First-principles data

1. hexagonal FeIn [P6/mmm, No. 191], up-up-down magnetic order: WC magnetization M 0.33 μ_B/atom
2. U3O8 [P-62m]: PBEsol magnetization M 0.18 μ_B/atom
3. tetragonal Al$_{3}$Cu$_{7}$Ru$_{2}$ [I$\bar{4}$m2, No. 119], (001)-plane biaxial strain: +3%, cell clamped out of plane: BEEF-vdW magnetization M 0.06 μ_B/atom
4. tetragonal Co$_{5}$MoNiTa [P4/mmm, No. 123]: PBEsol magnetization M 0.10 μ_B/atom
5. hexagonal InMo$_{3}$O$_{9}$ [P6mm, No. 183], +3.6% axial strain in the [0001] direction: PBEsol magnetization M 0.06 μ_B/atom
6. tetragonal FeNiPt$_{2}$ [P4/mmm, No. 123], (001)-plane biaxial strain: +1.5%, cell clamped out of plane: r2SCAN magnetization M 1.30 μ_B/atom
7. MnRu [Pm-3m], on the lattice of MnFe: PBEsol+SOC magnetization M 1.34 μ_B/atom
8. monoclinic Mn$_{2}$S$_{6}$Ta [C2/m, No. 12], spin-polarized, FM: HSE06+D3(BJ) magnetization M 0.74 μ_B/atom
9. Zr6FeGa5 [Immm]: r2SCAN magnetization M 0.17 μ_B/atom
10. MoCoCu2 [P4/mmm]: MS1 magnetization M 0.39 μ_B/atom
11. CdCoO2 [P4/nmm]: r2SCAN (remark: not the ground state) magnetization M 0.75 μ_B/atom
12. trigonal Fe$_{4}$HfZr [P$\bar{3}$m1, No. 164]: LDA magnetization M 0.96 μ_B/atom